{"formula": "α-aluminum(III) oxide", "sg": "R-3c, #167", "case": "complex of an interstitial H atom and Ca on the Al site, charge 0, atom: Ca with 6 O at 2.07 to 2.37 Å, part of the defect", "xc": "r2SCAN ΔSCF", "remark": "such values missed their lab check, which had only other elements", "Ca 2p BE shift referenced to the calcium-on-aluminum defect with charge -1 [eV]": 0.69, "Ca 2p BE shift due to initial-state effects, relative to the Ca-on-Al defect at q = -1 [eV]": 0.67, "final-state relaxation contribution to the Ca 2p BE shift (reference: Ca on the Al sublattice at charge -1) [eV]": 0.02}